When CoRh2Ni (I-4m2, tetragonal) is calculated with DFT-r2SCAN (remark: without LO-TO splitting), the highest optical phonon frequency at Γ is 228 cm-1.
When Ti2InAl3 (Cmmm, orthorhombic) is calculated with DFT-PBEsol, the electron-phonon resistivity at 300 K is 16.8 μΩ-cm.
When K2ZnCdSTe2 (Cm, monoclinic) is calculated with r2SCAN+D4, the electron effective mass is 0.34 m_0.
We ran DFT-r2SCAN on BeZn2SeTeS (Cm) and found that its ΔHf is -0.76 eV atom⁻¹.